Within HSE06 hybrid DFT, Cd2 Mg2 Se3 Te1 in C2 is found to have an energy of formation of -1.01 eV per atom. Within r2SCAN meta-GGA, Co1 Ta1 in P63/mmc is found to have an energy of formation of -0.11 eV per atom.